Calculated properties

Q: What does r2SCAN+U give for the iron vanadium oxide FeVO3 (P-1)?
A: The max. atomic moment is 3.34 Bohr magnetons, the saturation magnetization is 0.00 T and the energy gain of the FM state over the most stable alternative spin configuration is -15 meV per magnetic atom.
Measurements on FeVO3 (phase not stated) find a saturation moment per atom of 0.03 μB (4.2 K, at 11 kG, weak net moment, vibrating coil magnetometer).

Task: estimate the DFT (r2SCAN) result for the calcium aluminum germanide Ca3AlGe2 (Pnma) (remark: the magnetic order is undecided).
Answer: max. atomic moment 0.03 Bohr magnetons, saturation magnetization 0.03 T and magnitude of the spin polarisation of the Fermi-level density of states 7 %

Task: estimate the r2SCAN+rVV10 result for Hg10GdLiSe4S8 (P1) (remark: the magnetic order is undecided).
Answer: max. atomic moment 6.98 Bohr magnetons

Q: What does DFT (r2SCAN) give for W2Ni9Pt intermetallic (I4/mmm)?
A: The max. atomic moment is 0.77 Bohr magnetons, the saturation magnetization is 0.00 T, the magnitude of the spin polarisation of the Fermi-level density of states is 0.00 % and the energy gain of the FM state over the most stable alternative spin configuration is -51 meV per magnetic atom.

Task: estimate the DFT (r2SCAN) result for the iron gallium boride Fe2GaB2 (Cmmm).
Answer: max. atomic moment 1.57 Bohr magnetons, saturation magnetization 0.77 T, magnitude of the spin polarisation of the Fermi-level density of states 37 % and energy gain of the FM state over the most stable alternative spin configuration 5.9 meV per magnetic atom

Q: What does r2SCAN+U give for the titanium oxide Ti2O3 (Immm)?
A: The max. atomic moment is 0.64 Bohr magnetons and the saturation magnetization is 0.00 T.

Q: What does DFT (r2SCAN) give for Zr31CrO15N33 (P1) (remark: the magnetic order is undecided)?
A: The max. atomic moment is 0.91 Bohr magnetons, the saturation magnetization is 0.01 T and the energy gain of the FM state over the most stable alternative spin configuration is 0.0 meV per magnetic atom.

Task: estimate the r2SCAN+U result for the strontium manganese titanium oxide Sr3MnTi4O12 (P4_2/nmc) (remark: the magnetic order is undecided).
Answer: max. atomic moment 4.35 Bohr magnetons, saturation magnetization 0.25 T and energy gain of the FM state over the most stable alternative spin configuration 0.0 meV per magnetic atom

Q: What does DFT (r2SCAN) give for Fe (Pmmm)?
A: The max. atomic moment is 3.02 Bohr magnetons, the saturation magnetization is 2.59 T, the magnitude of the spin polarisation of the Fermi-level density of states is 63 % and the energy gain of the FM state over the most stable alternative spin configuration is 38 meV per magnetic atom.
In experiments on Fe (bcc, Im-3m), the saturation magnetisation is 2.145 T. In experiments on Fe (fcc, Fm-3m), the ordered moment is 0.7 μB (for Fe, metastable fcc phase).

Q: What does DFT (r2SCAN) give for Ni2Pt3Au2 intermetallic (I4/mmm) (remark: the magnetic order is undecided)?
A: The max. atomic moment is 1.04 Bohr magnetons, the saturation magnetization is 0.00 T, the magnitude of the spin polarisation of the Fermi-level density of states is 0.00 % and the energy gain of the FM state over the most stable alternative spin configuration is -3 meV per magnetic atom.

Q: What does r2SCAN+rVV10 give for the sodium tungsten silicide Na4W11Si18 (P4/nmm) (remark: the magnetic order is undecided)?
A: The max. atomic moment is 0.29 Bohr magnetons, the saturation magnetization is 0.03 T, the magnitude of the spin polarisation of the Fermi-level density of states is 7 % and the energy gain of the FM state over the most stable alternative spin configuration is 0.0 meV per magnetic atom.

Task: estimate the r2SCAN+U result for the nickel indium vanadium oxide NiIn3V4O16 (C2/m) (remark: the magnetic order is undecided).
Answer: max. atomic moment 1.02 Bohr magnetons, saturation magnetization 0.04 T and energy gain of the FM state over the most stable alternative spin configuration 0.0 meV per magnetic atom

Q: What does DFT (r2SCAN) give for the niobium ruthenium boride Nb7Ru6B8 (Immm) (remark: the magnetic order is undecided)?
A: The max. atomic moment is 0.64 Bohr magnetons, the saturation magnetization is 0.06 T, the magnitude of the spin polarisation of the Fermi-level density of states is 3 % and the energy gain of the FM state over the most stable alternative spin configuration is -3 meV per magnetic atom.

Q: What does DFT (r2SCAN) give for the lanthanum copper cobalt oxide La2CuCoO6 (P2_1/c)?
A: The max. atomic moment is 2.51 Bohr magnetons, the saturation magnetization is 0.00 T and the energy gain of the FM state over the most stable alternative spin configuration is 17 meV per magnetic atom.

Task: estimate the r2SCAN+rVV10 result for the cesium vanadium antimonide CsV6Sb6 (C2/m).
Answer: max. atomic moment 1.14 Bohr magnetons, saturation magnetization 0.00 T, magnitude of the spin polarisation of the Fermi-level density of states 0.00 % and energy gain of the FM state over the most stable alternative spin configuration -7 meV per magnetic atom

Task: estimate the DFT (r2SCAN) result for Mn5Si3C (P6_3/mcm).
Answer: max. atomic moment 2.56 Bohr magnetons, saturation magnetization 1.38 T, magnitude of the spin polarisation of the Fermi-level density of states 44 % and energy gain of the FM state over the most stable alternative spin configuration 48 meV per magnetic atom

Task: estimate the DFT (r2SCAN) result for LuGdSiO5 (P2_1/c) (remark: the magnetic order is undecided).
Answer: max. atomic moment 6.86 Bohr magnetons, saturation magnetization 0.00 T and energy gain of the FM state over the most stable alternative spin configuration -1 meV per magnetic atom

Q: What does hybrid DFT (HSE06) give for V4Ga3FePb4Sr4O24 (P-43m)?
A: The max. atomic moment is 4.00 Bohr magnetons and the saturation magnetization is 0.00 T.

Task: estimate the DFT (r2SCAN) result for the radium cerium osmium oxide Ra2CeOsO6 (Fm-3m).
Answer: max. atomic moment 0.99 Bohr magnetons, saturation magnetization 0.00 T and energy gain of the FM state over the most stable alternative spin configuration -18 meV per magnetic atom

Q: What does DFT (r2SCAN) give for Ni4Cu7Zn intermetallic (P6_3) (remark: the magnetic order is undecided)?
A: The max. atomic moment is 0.42 Bohr magnetons, the saturation magnetization is 0.10 T, the magnitude of the spin polarisation of the Fermi-level density of states is 23 % and the energy gain of the FM state over the most stable alternative spin configuration is 1 meV per magnetic atom.

Q: What does r2SCAN+U give for Ca4Ni11FeO16 (P-1)?
A: The max. atomic moment is 3.44 Bohr magnetons, the saturation magnetization is 0.21 T and the energy gain of the FM state over the most stable alternative spin configuration is -50 meV per magnetic atom.

Q: What does DFT (r2SCAN) give for Y3MnSi5 (P-62m)?
A: The max. atomic moment is 2.98 Bohr magnetons, the saturation magnetization is 0.19 T, the magnitude of the spin polarisation of the Fermi-level density of states is 5 % and the energy gain of the FM state over the most stable alternative spin configuration is 32 meV per magnetic atom.

Task: estimate the r2SCAN+D4 result for the aluminum tantalum selenide Al5Ta24Se49 (Cm) (remark: the magnetic order is undecided).
Answer: max. atomic moment 0.19 Bohr magnetons, saturation magnetization 0.01 T and magnitude of the spin polarisation of the Fermi-level density of states 12 %

Task: estimate the DFT (r2SCAN) result for Rh6AlAg24GdF48 (P-1) (remark: the magnetic order is undecided).
Answer: max. atomic moment 6.83 Bohr magnetons, saturation magnetization 0.07 T and energy gain of the FM state over the most stable alternative spin configuration 0.0 meV per magnetic atom

Task: estimate the DFT (r2SCAN) result for Ta2NbCo3Si3 (Amm2).
Answer: max. atomic moment 0.87 Bohr magnetons, saturation magnetization 0.00 T, magnitude of the spin polarisation of the Fermi-level density of states 0.00 % and energy gain of the FM state over the most stable alternative spin configuration -15 meV per magnetic atom

Q: What does r2SCAN+U give for Ni10Co5O16 (R-3m)?
A: The max. atomic moment is 2.57 Bohr magnetons and the energy gain of the FM state over the most stable alternative spin configuration is -88 meV per magnetic atom.

Q: What does r2SCAN+rVV10 give for GaZrSc3Si2Te (Cmcm) (remark: the magnetic order is undecided)?
A: The max. atomic moment is 0.06 Bohr magnetons, the saturation magnetization is 0.02 T, the magnitude of the spin polarisation of the Fermi-level density of states is 8 % and the energy gain of the FM state over the most stable alternative spin configuration is 1 meV per magnetic atom.

Q: What does DFT (r2SCAN) give for the manganese iron nitride MnFe3N4 (P4mm)?
A: The max. atomic moment is 3.42 Bohr magnetons, the saturation magnetization is 1.18 T, the magnitude of the spin polarisation of the Fermi-level density of states is 12 % and the energy gain of the FM state over the most stable alternative spin configuration is -27.2 meV per magnetic atom.

Task: estimate the DFT (r2SCAN) result for the copper tantalum niobium oxide Cu13Ta3Nb9O36 (P1) (remark: the magnetic order is undecided).
Answer: max. atomic moment 0.09 Bohr magnetons, saturation magnetization 0.00 T, magnitude of the spin polarisation of the Fermi-level density of states 7 % and energy gain of the FM state over the most stable alternative spin configuration 12 meV per magnetic atom

Task: estimate the DFT (r2SCAN) result for Nb10Co2Pt3 intermetallic (Pnnm).
Answer: max. atomic moment 1.52 Bohr magnetons, saturation magnetization 0.00 T, magnitude of the spin polarisation of the Fermi-level density of states 0.00 % and energy gain of the FM state over the most stable alternative spin configuration -20 meV per magnetic atom

Task: estimate the r2SCAN+U+rVV10 result for NiBF5 (Pnma).
Answer: max. atomic moment 1.73 Bohr magnetons, saturation magnetization 0.00 T and energy gain of the FM state over the most stable alternative spin configuration -11 meV per magnetic atom

Q: What does DFT (r2SCAN) give for Ta3Cu6La3Ba6O25 (Pmm2)?
A: The max. atomic moment is 0.57 Bohr magnetons, the saturation magnetization is 0.00 T, the magnitude of the spin polarisation of the Fermi-level density of states is 0.00 % and the energy gain of the FM state over the most stable alternative spin configuration is -46 meV per magnetic atom.